crystal	case	theory	remark	core-level O 1s binding energy (from the vacuum level of the adsorbate-free surface, calibrated to one measured line) [eV]	core-level O 1s binding-energy shift (relative to the substrate's own line) [eV]	initial-state part of the O 1s shift (relative to the substrate's own line) [eV]	final-state (screening) part of the O 1s shift (relative to the substrate's own line) [eV]
hydroxylated monoclinic HfO2(-111), with 2.3 terminal OH and 2.3 bridging OH per nm²	surface O atom (bonded to H, and to C of the adsorbate; 2.2 Å above the adsorbate-free surface's top heavy atom) beside reacted COS (turned into CHO2S (with OH from the slab, on Hf)), coverage 0.76 per nm²	r2SCAN ΔSCF on r2SCAN+rVV10 geometries	its lab check passed, but had no case like this; other products may be lower	539.34	4.13	2.49	1.64